Calculated properties

body-centered cubic Ta, +2.4% uniaxial strain along [111], other dimensions held / AM05+SOC / density of states within about 0.2 eV of the Fermi level: 1.417 states/eV per atom / mean Fermi velocity: 5.679 10⁵ m/s / energy relative to the unstrained cell: 8.752 meV/atom / uniaxial stress, positive in tension: 6.743 GPa